Calculated properties

| Crystal | Case | Functional | Remark | Result |
|---|---|---|---|---|
| (001)-oriented TiO2/SiO2 superlattice in the rutile structure | 1 and 1 cation planes in turn, stress-free, space group Cmmm, the ideal rutile cell's axes a ≤ b | DFT-LDA | the same calculation in r2SCAN+rVV10 missed its lab check; undoped rutile TiO2 comes out much too soft | soft-mode frequency along the a axis 268 cm-1; soft-mode frequency ω_s in the b direction 268 cm-1; soft-mode frequency (E ∥ c) 104 cm-1; Δε_soft/ε_ion along a 0.55; soft-mode share of the b-axis lattice permittivity 0.55; soft-mode fraction of the ionic dielectric constant along c 0.94 |
| (-111)-oriented monoclinic HfO2 after surface hydroxylation (2.3 × 10¹⁴ terminal and 2.3 × 10¹⁴ bridging OH groups/cm²) | F atom (bonded to Hf; one of 2 alike) of intact adsorbed HfF4, 0.76 nm⁻² coverage | r2SCAN ΔSCF on r2SCAN+rVV10 geometries | not checked against measurements | F 1s binding energy shift relative to F bonded to Hf in gas-phase HfF4 -3.26 eV; initial-state contribution to the F 1s core-level shift relative to F bonded to Hf in gas-phase HfF4 -1.95 eV; F 1s final-state shift (screening part only) vs. Hf-bonded F in HfF4(g) -1.31 eV |
| the gas-phase reaction AlH2(CH3) → AlH(CH2) + H2 | - | r2SCAN-D4//PBE0-D3(BJ) | not checked against measurements | Δ_rH(298 K) 271.4 kJ mol⁻¹ |
| the gas-phase dissociative electron attachment e⁻ + AsCl2(SMe) → AsCl2 + SMe⁻ | - | ωB97M-V//ωB97X-D3(BJ) | not checked against measurements | thermochemical onset at 0 K 0.66 eV |
| C54 TiSi2(001) / 4 atomic planes of bcc Ta(110) / C54 TiSi2(001) junction | bottom to top, 4:10:4 surface-cell matching, strain up to 1.2%, close-packed rows rotated by 4° then 4° from one crystal to the next, a < b < c | r²SCAN | an idealized interface | interlayer spacing (between the lower TiSi2 and the Ta) 2.23 Å; d_min(Si–Ta) between the lower TiSi2 and the Ta layer 2.62 Å; d_min(Ti–Ta) between the lower TiSi2 and the Ta layer 2.76 Å |
| non-crystalline InGaZnO4 | Ga atom (bonded to 4 O; to 5 O without the defect; 2.51 Å from the defect) at an O vacancy (charge 0; the missing O was bonded to 3 In and 1 Ga; nearest metals In at 1.9 Å, In at 2.0 Å, In at 2.5 Å, Ga at 2.5 Å and Ga at 2.9 Å) | HSE06 on r2SCAN geometries | such values missed their lab check; a learned potential made the glass; the sign means little, as η is near 1 | gallium-71 quadrupolar coupling C_Q -17.9 MHz |
| the gas-phase reaction BHF2 → BF2 + H | - | a collision-limit estimate on ωB97M(2)//PBE0-D3(BJ) with Lindemann falloff | not checked against measurements | log10 of the upper-bound first-order rate constant (s⁻¹) at 300 °C under 100 Pa of N2 -28.9 |
| gaseous Cu(acac)(OH2) | acac: acetylacetonato | PBE0-D3(BJ) | - | d_min(Cu-O), central atom to ligand 1.844 Å; max. Cu-O bond length (central atom to ligand) 2.140 Å; IAO atomic charge at the Cu centre 0.67 e; QTAIM charge on the central Cu 0.68 e |